Relaxed structures from a DFT study of In on Al's site at the As core of the 30° Shockley partial in AlAs (F-43m)

They can include metastable forms and reference structures, such as a clean host or a free molecule. Learned potentials proposed many of the starting structures, and made any amorphous part.

The defect in the dipole's cell (Al287As288In, charge -2), relaxed in r2SCAN:
576
Lattice="21.4726 -19.6914 0.9582 20.3661 19.6914 -0.876 0 0 16.0645" pbc="T T T"
As 12.516 9.425 -0.385
Al 14.852 10.232 -0.258
Al 28.779 10.278 -0.305
As 17.216 6.139 -0.212
As 24.192 6.141 -0.176
Al 19.539 6.952 -0.177
Al 26.503 6.965 -0.229
As 19.52 9.413 -0.187
As 26.476 9.423 -0.228
Al 21.842 10.234 -0.179
As 14.879 12.696 -0.229
Al 17.213 13.51 -0.15
Al 24.173 13.522 -0.166
Al 24.258 3.683 -0.123
As 21.853 12.693 -0.139
As 17.275 15.968 -0.058
As 24.218 15.981 -0.084
Al 15.117 0.404 0.01
Al 19.611 16.803 -0.031
Al 12.946 -2.895 0.247
Al 26.908 -2.86 0.218
As 31.692 -3.597 0.368
Al 10.693 -6.095 0.483
Al 31.672 -6.082 0.469
As 10.63 -3.63 0.5
As 8.401 -6.97 0.608
Al 6.178 -2.878 0.734
Al 34.046 -2.82 0.828
As 6.372 -0.418 0.876
Al 4.072 0.414 0.961
As 41.253 -0.426 1.084
Al 38.965 0.41 1.141
As 34.207 -0.376 1.231
As 4.254 2.878 1.209
Al 6.611 3.68 1.273
As 6.659 6.15 1.366
Al 34.543 3.75 1.479
As 34.587 6.197 1.514
Al 9.003 6.939 1.537
As 11.385 2.932 1.625
As 32.235 3.023 1.635
Al 11.347 10.267 1.602
As 13.706 6.143 1.699
Al 29.956 7.023 1.659
As 29.939 9.466 1.68
Al 13.736 3.674 1.768
Al 27.723 3.69 1.826
As 20.708 6.134 1.838
As 27.665 6.151 1.771
Al 16.034 6.955 1.782
Al 23.025 6.952 1.831
As 16.025 9.417 1.762
As 22.997 9.409 1.826
Al 18.353 10.231 1.819
Al 25.312 10.231 1.79
As 25.306 12.683 1.832
As 30.079 -0.428 1.916
As 18.455 2.86 1.879
As 25.421 2.862 1.889
Al 20.77 3.675 1.895
As 18.371 12.692 1.858
Al 20.697 13.515 1.878
Al 23.079 16.814 1.945
As 16.294 -0.419 2.039
As 23.26 -0.421 2.028
Al 18.593 0.403 2.017
Al 25.563 0.405 1.998
As 20.752 15.975 1.966
In 11.543 0.335 2.083
As 18.755 -16.818 2.213
Al 21.074 -15.99 2.176
As 21.145 -13.528 2.25
Al 21.141 -6.149 2.244
As 21.083 -3.692 2.17
Al 16.416 -2.874 2.184
Al 23.398 -2.876 2.175
Al 16.529 -12.691 2.309
Al 23.47 -12.707 2.257
As 16.536 -10.238 2.33
As 23.493 -10.245 2.281
Al 18.847 -9.422 2.284
Al 25.823 -9.434 2.322
As 18.826 -6.966 2.261
As 25.814 -6.972 2.291
Al 14.175 -6.152 2.331
As 14.119 -3.702 2.264
As 28.098 -3.688 2.266
Al 30.42 -2.83 2.303
Al 32.209 0.671 2.302
Al 11.889 -9.417 2.443
Al 28.141 -6.147 2.361
As 30.496 -10.27 2.459
As 11.866 -6.967 2.453
As 32.841 -6.943 2.509
Al 7.25 -6.18 2.643
Al 9.543 -2.867 2.64
Al 35.185 -6.159 2.727
As 7.256 -3.743 2.728
As 35.239 -3.698 2.818
Al 37.595 -2.888 2.916
As 2.871 -0.411 2.954
Al 0.573 0.414 3.021
Al 7.455 0.398 2.972
As 37.808 -0.433 3.125
Al 35.51 0.371 3.222
As 7.764 2.855 3.296
As 9.56 -0.586 3.436
As 35.662 2.852 3.447
Al 33.43 7.009 3.535
Al 10.141 3.604 3.596
As 10.165 6.095 3.586
As 12.512 9.417 3.634
Al 31.142 3.831 3.675
As 31.102 6.263 3.663
Al 12.5 6.935 3.684
Al 28.78 10.248 3.71
As 14.943 2.84 3.809
As 28.887 2.863 3.823
As 17.212 6.132 3.804
As 24.191 6.136 3.837
Al 19.535 6.947 3.84
Al 26.502 6.961 3.784
As 19.516 9.407 3.829
As 26.471 9.414 3.787
Al 14.846 10.232 3.759
Al 21.837 10.228 3.838
As 14.87 12.699 3.79
As 21.948 2.857 3.911
Al 17.263 3.671 3.868
Al 24.254 3.679 3.89
As 21.844 12.687 3.878
Al 17.205 13.511 3.869
Al 24.163 13.513 3.854
As 24.196 15.971 3.94
As 19.79 -0.419 4.028
As 26.692 -0.42 4.039
Al 22.088 0.401 4.019
Al 28.993 0.385 3.96
As 17.262 15.972 3.966
Al 19.597 16.806 3.986
Al 15.179 0.386 4.075
As 22.223 -16.813 4.175
Al 17.599 -15.998 4.235
Al 24.56 -15.991 4.181
As 17.603 -3.696 4.19
As 24.579 -3.698 4.205
Al 19.907 -2.874 4.164
Al 26.898 -2.868 4.241
As 12.941 -0.49 4.215
As 17.67 -13.533 4.301
As 24.63 -13.525 4.264
Al 19.986 -12.709 4.264
Al 26.968 -12.715 4.328
As 20.005 -10.247 4.288
As 26.997 -10.245 4.344
Al 15.373 -9.426 4.345
Al 22.325 -9.429 4.285
As 15.352 -6.976 4.325
As 22.311 -6.969 4.26
Al 17.658 -6.151 4.266
Al 24.634 -6.156 4.285
Al 12.993 -2.925 4.317
As 13.063 -10.24 4.425
Al 29.332 -9.425 4.445
As 29.345 -6.945 4.393
As 31.704 -3.588 4.379
Al 10.735 -6.227 4.519
Al 31.675 -6.078 4.483
As 8.408 -7.003 4.627
As 10.72 -3.803 4.563
Al 6.145 -2.877 4.76
Al 34.081 -2.851 4.83
As 6.233 -0.413 4.946
Al 32.275 0.671 4.89
Al 3.972 0.426 5.013
As 41.225 -0.42 5.094
Al 38.926 0.409 5.167
As 4.232 2.884 5.237
As 34.409 -0.443 5.264
Al 6.594 3.68 5.298
As 6.651 6.149 5.392
Al 34.565 3.754 5.475
As 34.593 6.2 5.523
Al 8.996 6.939 5.561
Al 11.344 10.265 5.618
As 11.38 2.751 5.654
As 32.276 3.001 5.655
As 13.687 6.1 5.713
Al 29.95 7.017 5.692
As 29.939 9.455 5.706
Al 13.717 3.621 5.783
Al 27.713 3.688 5.816
As 27.658 6.146 5.785
Al 16.019 6.932 5.796
Al 23.027 6.95 5.846
As 16.015 9.399 5.776
As 22.995 9.405 5.842
Al 18.344 10.219 5.834
Al 25.31 10.222 5.806
As 25.301 12.673 5.847
As 18.468 2.86 5.891
As 25.413 2.86 5.902
Al 20.779 3.678 5.91
As 20.712 6.135 5.853
As 18.363 12.68 5.872
Al 20.687 13.507 5.894
As 23.238 -0.425 6.05
As 30.272 -0.362 5.96
Al 18.661 0.407 6.04
Al 25.531 0.403 6.026
As 20.734 15.966 5.98
Al 23.055 16.807 5.964
As 16.392 -0.431 6.063
Al 11.585 0.301 6.112
As 18.742 -16.819 6.23
Al 21.064 -15.989 6.192
As 21.081 -3.694 6.186
Al 16.457 -2.887 6.205
Al 23.394 -2.878 6.192
As 21.14 -13.526 6.266
Al 16.533 -12.689 6.322
Al 23.467 -12.706 6.273
As 16.535 -10.237 6.345
As 23.493 -10.242 6.297
Al 18.847 -9.422 6.299
Al 25.824 -9.429 6.343
As 18.825 -6.966 6.277
As 25.821 -6.963 6.309
Al 21.139 -6.15 6.26
As 14.178 -3.751 6.298
As 28.122 -3.666 6.279
Al 30.45 -2.793 6.316
Al 14.204 -6.195 6.357
Al 28.15 -6.132 6.377
As 30.492 -10.271 6.479
Al 11.909 -9.488 6.465
As 11.915 -7.062 6.478
As 32.835 -6.945 6.526
Al 9.566 -3.03 6.615
Al 7.247 -6.204 6.653
As 7.24 -3.763 6.739
Al 35.178 -6.159 6.753
As 35.223 -3.697 6.858
Al 37.575 -2.88 6.94
As 2.803 -0.419 6.991
Al 0.529 0.42 7.04
Al 7.337 0.404 7.006
As 9.527 -0.63 7.234
As 37.756 -0.42 7.171
Al 35.459 0.436 7.303
As 7.768 2.838 7.314
As 35.656 2.896 7.476
Al 10.166 3.568 7.604
As 10.169 6.065 7.592
Al 33.435 6.98 7.56
As 12.509 9.409 7.647
Al 31.119 3.759 7.669
As 31.112 6.206 7.673
Al 12.5 6.926 7.695
Al 28.775 10.245 7.727
As 14.961 2.845 7.82
As 28.851 2.884 7.831
As 17.215 6.134 7.817
Al 26.501 6.952 7.803
As 19.514 9.408 7.845
As 26.47 9.406 7.804
Al 14.845 10.222 7.773
As 14.872 12.687 7.803
Al 29.025 0.435 7.913
As 21.953 2.858 7.93
Al 17.277 3.675 7.878
Al 24.26 3.68 7.909
As 24.19 6.135 7.855
Al 19.538 6.949 7.854
Al 21.836 10.227 7.854
As 21.84 12.685 7.894
Al 17.204 13.504 7.882
Al 24.158 13.509 7.868
As 26.724 -0.411 8.028
Al 15.212 0.393 8.034
As 17.261 15.963 7.974
As 24.183 15.965 7.95
Al 19.591 16.801 8.002
As 12.96 -0.47 8.061
As 19.805 -0.42 8.069
Al 22.096 0.402 8.053
As 22.21 -16.809 8.194
Al 24.546 -15.982 8.206
As 17.619 -3.703 8.221
As 24.584 -3.691 8.22
Al 19.919 -2.876 8.189
Al 26.906 -2.861 8.25
Al 17.602 -15.988 8.257
As 17.668 -13.526 8.32
As 24.622 -13.52 8.284
Al 19.984 -12.704 8.282
As 20.004 -10.243 8.306
Al 22.324 -9.425 8.301
As 22.311 -6.965 8.277
Al 17.666 -6.157 8.291
Al 24.635 -6.151 8.301
Al 13.014 -2.924 8.293
Al 26.964 -12.723 8.355
As 26.994 -10.251 8.365
Al 15.376 -9.443 8.371
As 15.364 -6.994 8.36
As 29.34 -6.948 8.411
As 31.691 -3.596 8.4
As 13.069 -10.271 8.464
Al 29.328 -9.426 8.463
Al 10.756 -6.308 8.503
Al 31.67 -6.082 8.502
As 10.78 -3.903 8.513
As 8.407 -7.008 8.64
Al 6.128 -2.883 8.772
Al 34.046 -2.819 8.861
As 6.174 -0.421 8.984
Al 3.925 0.431 9.028
As 41.22 -0.427 9.114
Al 38.941 0.412 9.171
As 34.211 -0.375 9.263
As 4.23 2.883 9.252
Al 6.608 3.649 9.331
As 6.655 6.125 9.412
Al 34.543 3.749 9.518
As 34.586 6.196 9.561
Al 9.001 6.921 9.571
Al 11.343 10.26 9.632
As 11.438 2.801 9.671
As 32.234 3.022 9.671
As 13.705 6.129 9.727
Al 29.955 7.011 9.693
As 29.943 9.451 9.715
As 9.597 -0.634 9.817
Al 13.757 3.662 9.794
As 27.663 6.145 9.805
Al 16.034 6.947 9.812
As 16.021 9.41 9.793
Al 25.314 10.229 9.82
As 30.079 -0.427 9.95
As 18.465 2.862 9.907
As 25.421 2.861 9.924
Al 20.778 3.678 9.925
Al 27.723 3.686 9.861
As 20.711 6.136 9.869
Al 23.027 6.953 9.863
As 22.998 9.409 9.857
Al 18.349 10.226 9.851
As 18.363 12.686 9.891
As 25.31 12.681 9.858
Al 20.687 13.509 9.911
Al 11.801 0.369 10.022
Al 25.566 0.405 10.036
As 20.73 15.967 9.998
Al 23.051 16.806 9.979
As 16.347 -0.423 10.074
As 23.265 -0.421 10.071
Al 18.631 0.407 10.055
As 18.743 -16.817 10.247
Al 21.06 -15.984 10.212
As 21.088 -3.693 10.211
Al 16.452 -2.879 10.22
Al 23.401 -2.875 10.212
As 21.137 -13.523 10.283
Al 16.529 -12.695 10.346
Al 23.461 -12.703 10.293
As 23.488 -10.241 10.314
Al 18.848 -9.424 10.321
As 18.829 -6.967 10.303
As 25.811 -6.969 10.325
Al 21.143 -6.15 10.281
As 14.166 -3.726 10.305
As 28.096 -3.686 10.299
Al 30.419 -2.829 10.336
Al 32.212 0.67 10.337
As 16.536 -10.243 10.373
Al 25.818 -9.432 10.359
Al 14.196 -6.178 10.368
Al 28.138 -6.144 10.394
As 30.494 -10.284 10.49
Al 11.909 -9.478 10.492
As 11.909 -7.048 10.509
As 32.837 -6.948 10.54
Al 9.597 -3.02 10.466
Al 7.255 -6.185 10.665
As 7.266 -3.74 10.738
Al 35.181 -6.162 10.759
As 35.235 -3.7 10.851
Al 7.55 0.335 10.943
Al 37.59 -2.889 10.951
As 2.775 -0.421 11.007
Al 0.507 0.422 11.065
As 37.805 -0.435 11.166
Al 35.508 0.369 11.26
As 7.829 2.792 11.325
As 35.659 2.851 11.485
Al 10.198 3.578 11.626
As 10.181 6.074 11.603
Al 33.431 7.012 11.588
Al 31.143 3.831 11.711
As 31.102 6.264 11.702
Al 12.508 6.936 11.711
As 12.513 9.417 11.663
Al 28.782 10.256 11.738
As 14.961 2.859 11.841
As 17.218 6.138 11.835
Al 26.503 6.965 11.817
As 26.474 9.419 11.818
Al 14.848 10.232 11.791
As 14.87 12.699 11.822
As 21.947 2.859 11.946
As 28.888 2.864 11.858
Al 17.279 3.678 11.898
Al 24.254 3.681 11.923
As 24.193 6.139 11.87
Al 19.541 6.951 11.871
As 19.519 9.41 11.861
Al 21.841 10.23 11.87
As 21.848 12.688 11.907
Al 17.205 13.51 11.902
Al 24.166 13.515 11.88
Al 15.158 0.403 12.049
Al 28.995 0.386 11.996
As 17.26 15.971 12.001
As 24.204 15.971 11.954
Al 19.595 16.805 12.025
As 12.885 -0.441 12.083
As 19.789 -0.417 12.08
As 26.694 -0.418 12.076
Al 22.087 0.403 12.062
As 22.208 -16.809 12.209
Al 24.547 -15.982 12.221
As 17.606 -3.693 12.241
As 24.58 -3.696 12.242
Al 19.91 -2.872 12.206
Al 17.595 -15.998 12.272
As 17.669 -13.534 12.34
As 24.623 -13.519 12.298
Al 19.983 -12.708 12.302
As 20.004 -10.247 12.326
Al 22.324 -9.428 12.321
As 22.311 -6.968 12.297
Al 24.634 -6.153 12.32
Al 17.66 -6.149 12.309
Al 12.983 -2.897 12.292
Al 26.899 -2.866 12.276
Al 26.966 -12.723 12.366
As 26.996 -10.25 12.376
Al 15.374 -9.426 12.388
As 15.355 -6.976 12.375
As 29.343 -6.946 12.423
As 31.703 -3.589 12.412
As 13.063 -10.236 12.5
Al 29.33 -9.425 12.472
Al 10.736 -6.205 12.504
Al 31.674 -6.08 12.514
As 10.718 -3.773 12.495
As 8.412 -6.993 12.651
Al 6.151 -2.865 12.78
Al 34.081 -2.853 12.864
As 6.235 -0.405 12.909
Al 32.278 0.67 12.926
Al 3.972 0.425 12.993
As 41.215 -0.423 13.155
Al 38.919 0.408 13.214
As 34.41 -0.446 13.301
As 4.246 2.88 13.254
Al 6.626 3.64 13.324
As 6.662 6.122 13.412
Al 34.565 3.755 13.514
As 34.595 6.202 13.568
Al 9.001 6.939 13.573
Al 11.345 10.266 13.647
As 11.432 2.816 13.695
As 32.276 3.001 13.69
As 13.706 6.136 13.745
Al 29.951 7.034 13.726
As 29.938 9.476 13.74
As 9.455 -0.552 13.784
Al 13.747 3.667 13.816
Al 27.714 3.695 13.85
As 27.661 6.156 13.819
Al 16.035 6.951 13.828
As 16.025 9.414 13.808
Al 25.316 10.234 13.837
As 18.461 2.863 13.928
As 25.413 2.864 13.936
Al 20.776 3.677 13.945
As 20.712 6.136 13.887
Al 23.029 6.954 13.879
As 23 9.411 13.874
Al 18.354 10.229 13.866
As 18.373 12.689 13.904
As 25.311 12.687 13.873
Al 20.699 13.514 13.925
As 30.274 -0.362 13.994
Al 11.637 0.36 14.034
As 20.755 15.973 14.011
Al 23.083 16.811 13.99
As 16.311 -0.414 14.088
As 23.237 -0.423 14.089
Al 18.608 0.406 14.068
Al 25.53 0.407 14.062
Al 21.061 -15.989 14.229
As 21.08 -3.693 14.227
Al 16.424 -2.871 14.236
Al 23.393 -2.876 14.229
As 18.74 -16.82 14.265
As 21.14 -13.527 14.301
Al 23.466 -12.705 14.31
As 23.495 -10.242 14.331
Al 18.848 -9.42 14.337
As 18.826 -6.964 14.317
As 25.823 -6.962 14.34
Al 21.139 -6.149 14.297
As 14.132 -3.711 14.312
As 28.124 -3.667 14.312
Al 30.451 -2.793 14.349
Al 16.534 -12.687 14.36
As 16.536 -10.234 14.386
Al 25.825 -9.427 14.372
Al 14.179 -6.158 14.381
Al 28.152 -6.133 14.408
As 30.494 -10.271 14.5
Al 11.888 -9.409 14.514
As 11.866 -6.958 14.535
Al 9.548 -2.851 14.484
As 32.837 -6.944 14.557
Al 7.254 -6.172 14.676
As 7.267 -3.735 14.747
Al 35.18 -6.159 14.785
As 35.225 -3.697 14.892
Al 7.549 0.382 14.912
Al 37.578 -2.881 14.977
As 2.866 -0.416 15.018
Al 0.575 0.416 15.077
As 37.757 -0.422 15.216
Al 35.461 0.433 15.342
As 7.804 2.832 15.347
As 35.66 2.892 15.51
Al 10.167 3.631 15.613
As 10.173 6.113 15.611
Al 33.428 7.007 15.59
Al 31.119 3.767 15.701
As 31.112 6.216 15.704
Al 12.509 6.946 15.727
Al 29.026 0.438 15.944
As 14.948 2.86 15.861
As 28.853 2.888 15.863
Al 17.269 3.677 15.917
As 12.849 -0.467 16.029
As 21.949 2.86 15.964
As 19.773 -0.417 16.093
As 26.727 -0.41 16.06
Al 22.073 0.403 16.082
As 22.225 -16.812 16.22
Al 24.563 -15.99 16.228
Al 19.899 -2.872 16.219
Al 17.605 -15.99 16.292
As 24.631 -13.525 16.313
Al 19.988 -12.705 16.317
As 20.008 -10.244 16.339
Al 22.328 -9.426 16.335
As 22.315 -6.966 16.31
Al 24.638 -6.151 16.333
Al 17.652 -6.147 16.32
As 17.594 -3.692 16.25
As 24.586 -3.691 16.252
As 17.673 -13.527 16.354
Al 26.972 -12.723 16.369
As 26.998 -10.251 16.388
Al 15.368 -9.421 16.4
As 15.344 -6.969 16.385
As 29.342 -6.949 16.441
As 13.056 -10.234 16.494
Al 29.332 -9.428 16.489
